First-principles data

When ordered Hf<sub>0.75</sub>Ti<sub>0.25</sub>C (space group P4/mmm) is calculated with GGA-PBEsol, the a-axis lattice constant is 3.215 Å, the cell parameter along the c axis is 9.060 Å, the crystallographic density D<sub>x</sub> is 11.20 g cm⁻³, the mean NN distance is 2.222 Å and the minimum interatomic distance is 2.198 Å.

When germanium replacing aluminum in alpha2-trititanium aluminide (1 out of 6) is calculated with r²SCAN, the a-axis lattice constant is 5.742 Å, the cell parameter along the c axis is 4.615 Å, the average of the 12 shortest interatomic distances from the doping site is 2.836 Å and the relative change in volume per atom is -0.725 %.

When a (101)-cut slab of Hf<sub>2</sub>Si (dihafnium silicide) (≈10-Å-thick layer) is calculated with LDA, the a-axis lattice constant is 6.457 Å, the cell length b is 8.234 Å, the mean NN distance is 2.671 Å and the z<sub>max</sub> − z<sub>min</sub> of the atomic positions is 8.470 Å.

When BaNa<sub>2</sub>O<sub>4</sub>Sn (space group P-1) is calculated with GGA-PBEsol, the a-axis lattice constant is 3.356 Å, the cell length b is 5.867 Å, the cell parameter along the c axis is 6.582 Å, the crystallographic density D<sub>x</sub> is 4.912 g cm⁻³, the mean NN distance is 2.229 Å and the average distance from Na to its 5 nearest neighbors is 2.408 Å.

We ran GGA-PBE on Cl substituting for O in O3-NaCoO2 (space group R-3m) (7.14% Cl) and found that its a-axis lattice constant is 2.981 Å, its cell parameter along the c axis is 15.94 Å, its average of the 3 shortest interatomic distances from the doping site is 2.231 Å and its relative change in volume per atom is 5.326 %.

When AlSi<sub>2</sub>SnY<sub>2</sub> (space group C2/m) is calculated with GGA-PBEsol, the a-axis lattice constant is 10.07 Å, the cell length b is 4.151 Å, the cell parameter along the c axis is 5.894 Å, the crystallographic density D<sub>x</sub> is 5.119 g cm⁻³, the mean NN distance is 2.771 Å and the β (conventional cell) is 92.19 °.

We ran GGA-PBE on ordered HfGa<sub>0.5</sub>Al<sub>0.5</sub> (space group Cmmm) and found that its a-axis lattice constant is 6.035 Å, its cell length b is 8.235 Å, its cell parameter along the c axis is 3.017 Å, its crystallographic density D<sub>x</sub> is 10.05 g cm⁻³, its mean NN distance is 2.965 Å and its average distance from Hf to its 12 nearest neighbors is 2.982 Å.

We ran GGA-PBEsol on a 2D sheet of Ga<sub>6</sub>Se<sub>5</sub>Te and found that its a-axis lattice constant is 6.584 Å and its z<sub>max</sub> − z<sub>min</sub> of the atomic positions is 4.980 Å.

We ran GGA-PBE on O<sub>6</sub>ScSr<sub>2</sub>V (space group I4/m) and found that its a-axis lattice constant is 5.587 Å and its cell parameter along the c axis is 7.982 Å.

When CSi3 (space group R-3) is calculated with GGA-PBE, the a-axis lattice constant is 8.250 Å, the cell parameter along the c axis is 5.560 Å, the crystallographic density D<sub>x</sub> is 2.926 g cm⁻³, the mean NN distance is 1.859 Å and the average distance from C to its 4 nearest neighbors is 1.859 Å.

When Sn substituting for Pb (6-fold site) in Pb3O4 (space group P42/mbc) (1 in 12) is calculated with GGA-PBEsol, the a-axis lattice constant is 8.807 Å, the cell parameter along the c axis is 6.602 Å, the average of the 6 shortest interatomic distances from the doping site is 2.099 Å and the relative change in volume per atom is -1.495 %.

When SiO<sub>2</sub> (silica) (space group R32) is calculated with GGA-PBE, the a-axis lattice constant is 8.045 Å, the cell parameter along the c axis is 7.901 Å, the crystallographic density D<sub>x</sub> is 2.028 g cm⁻³, the mean NN distance is 1.629 Å and the minimum interatomic distance is 1.624 Å. In the lab, SiO2 (hexagonal quartz-like) shows a density of 2.65 g/cm³.

We ran GGA-PBE on Ga<sub>2</sub>InO<sub>6</sub>Sc (space group R3) and found that its a-axis lattice constant is 5.280 Å and its cell parameter along the c axis is 14.01 Å.

We ran GGA-PBEsol on Cd substituting for Cu in CuSrH3 (space group Pm-3m) (1 in 8) and found that its a-axis lattice constant is 3.756 Å, its average of the 6 shortest interatomic distances from the doping site is 2.071 Å and its relative change in volume per atom is 4.118 %.

When In<sub>3</sub>P<sub>2</sub>Sb (space group I-4m2) is calculated with GGA-PBEsol, the a-axis lattice constant is 4.311 Å and the cell parameter along the c axis is 18.25 Å.

When zirconium replacing hafnium (next to 6 C) in C<sub>3</sub>Hf<sub>4</sub>N (space group R-3m) (6.25% Zr doping) is calculated with GGA-PBE, the a-axis lattice constant is 3.275 Å, the cell parameter along the c axis is 32.02 Å, the average of the 6 shortest interatomic distances from the doping site is 2.343 Å and the relative change in volume per atom is 0.268 %.